DFT results

Within r2SCAN+rVV10, F in place of N at the 180° domain wall on (10-10) in wurtzite GaN (the zigzag inversion boundary IDB*, charge +2, one defect per 99 Å² of wall) is found to have a shortest bond of F (at its best place at the wall) of 2.11 Å, a Bader charge of F (at its best place at the wall) of -0.83 e, a shortest bond of F (in its preferred domain) of 2.17 Å and a Bader charge of F (in its preferred domain) of -0.83 e. Within r2SCAN+rVV10, F in place of O at the 180° domain wall on (010) in polar orthorhombic (Pca21) HfO2 (with the tetragonal pattern kept and the polar layers in register, charge +1, defect at (0.25, 0.75, 0.25) of the non-polar parent's cell, 3-fold O site, one defect per 53 Å² of wall) is found to have a shortest bond of F (at its best place at the wall) of 2.14 Å, a Bader charge of F (at its best place at the wall) of -0.82 e, a shortest bond of F (in its preferred domain) of 2.14 Å and a Bader charge of F (in its preferred domain) of -0.82 e.